Calculated properties

r²SCAN predicts that CoIrMgS4 in No. 74 has a volume of 17.6 Å³ per atom.

r2SCAN+rVV10 predicts that LaTe3S in P4/nmm has a volume of 29.9 Å³ per atom.